{"compound": "Al1 Lu1 O3", "space_group": "P2_1/m", "method": "r2SCAN", "static dielectric constant": 8.8, "lab value": "Al1 Lu1 O3 (hexagonal): static permittivity = 10 (film, accumulation capacitance)"}
{"compound": "Cd1 Se4 Zn3", "space_group": "P-43m", "method": "PBEsol", "heat of formation [eV atom⁻¹]": -0.63}
{"compound": "Cd1 P4 S1 Sc4", "space_group": "R3m", "method": "HSE06", "calculated direct band gap [eV]": 2.268}
{"compound": "AgHgPTe4", "space_group": "Pc", "method": "PBEsol", "B_0 [GPa]": 40}
{"compound": "ZrGaTl2", "space_group": "I4/mmm", "method": "PBEsol", "softest optical mode frequency at q = 0 (negative if unstable) [1/cm]": 48.18}
{"compound": "Cs2AgBr", "space_group": "R3m", "system": "on the lattice of Cs2AgCl", "method": "HSE06", "calculated direct band gap [eV]": 2.281}
{"compound": "TiNbVW", "space_group": "F-43m", "system": "+1.5% biaxial strain in the (001) plane, other dimensions held", "method": "PET-OMAD-S (machine-learned potential)", "strain-induced change in total energy [meV per atom]": 7.666, "average of the two in-plane principal stresses (tension taken as positive) [GPa]": 5.151}
{"compound": "Ca2 Mg1 N2", "space_group": "C2/m", "system": "+0.5% biaxial strain in the (001) plane", "method": "PBEsol", "remark": "without LO-TO splitting", "highest optical phonon frequency at Γ [1/cm]": 558}
{"compound": "Bi1 Na1 S1 Se1", "space_group": "R3m", "method": "r2SCAN", "atomic volume [Å³ per atom]": 25.4}
{"compound": "Ga4AlP5", "space_group": "I-4", "method": "GFN1-xTB (tight binding)", "arithmetic mean of the Voigt and Reuss shear moduli [GPa]": 37.26, "Young's modulus (Voigt–Reuss–Hill average) [GPa]": 94.79, "C11 [GPa]": 111.8, "C12 [GPa]": 44.26, "C13 [GPa]": 51.96, "C33 [GPa]": 104.1}
{"compound": "Be2 Hg1 S4 Zn1", "space_group": "P-42m", "system": "-0.5% biaxial strain in the (001) plane", "method": "r2SCAN", "lattice parameter a [Å]": 5.172, "lattice parameter c [Å]": 5.425, "D_calc [g/cc]": 4.718, "average nearest-neighbor distance [Å]": 2.219, "shortest Zn–neighbor distance in the first coordination shell [Å]": 2.347, "maximum first-shell Zn–neighbour separation r_max [Å]": 2.347}
{"compound": "Al3 In1 N4", "space_group": "Pmm2", "method": "rev-vdW-DF2", "atomic volume [Å³ per atom]": 11.7}